[DFT-PBEsol] YSeF [P4/nmm]: enthalpy of formation = -2.92 eV/atom
[DFT (LDA)] rhombohedral PtSnTiS6 [R3] (remark: doubtful: it includes the strain energy of another functional's geometry): enthalpy of formation = -0.75 eV/atom
[DFT (r2SCAN)] Co3Cu4 [R-3m]: enthalpy of formation = 0.10 eV/atom
[DFT (r2SCAN)] tetragonal ReCs2FBr5 [I4mm] (remark: not the ground state): enthalpy of formation = -1.61 eV/atom
[DFT-PBEsol] monoclinic Hg2Cd3ZnO6 [Cm]: enthalpy of formation = -0.87 eV/atom
[optB88-vdW] tetragonal Rh5Y4Ca [P4/mmm] (remark: doubtful: it includes the strain energy of another functional's geometry): enthalpy of formation = -0.75 eV/atom
[rVV10] orthorhombic PbGeSn2Se3Te [Amm2]: enthalpy of formation = -0.36 eV/atom
[MS-B86bl] cubic Ir4ZrHf [F-43m]: enthalpy of formation = -0.72 eV/atom
[DFT (LDA)] rhombohedral PtRu [R-3m] (remark: doubtful: it includes the strain energy of another functional's geometry): enthalpy of formation = 0.11 eV/atom
[PET-MAD-S 1.6 (machine-learned potential)] orthorhombic SnHfS4 [Imma]: enthalpy of formation = -1.14 eV/atom
[DFT (r2SCAN)] Hf5ZrFe2 [Cm] (remark: doubtful: the cells may differ in a second way, such as a distortion that only some of them made, so their differences needn't come from the stated change): enthalpy of formation = -0.01 eV/atom
[r2SCAN+SOC] BaSr2Zn [P4mm] (remark: doubtful: it includes the strain energy of another functional's geometry): enthalpy of formation = -0.09 eV/atom
[DFT (r2SCAN)] La3NbBi5 [P63/mcm]: enthalpy of formation = -0.83 eV/atom
[AM05] double perovskite AlLiK2H6: enthalpy of formation = -0.23 eV/atom
[MS-B86bl] trigonal Al2InPSb2 [P3m1] (remark: doubtful: it includes the strain energy of another functional's geometry): enthalpy of formation = -0.17 eV/atom
[optB86b-vdW] IrBi2O6 [Pc] (remark: doubtful: it includes the strain energy of another functional's geometry): enthalpy of formation = -1.16 eV/atom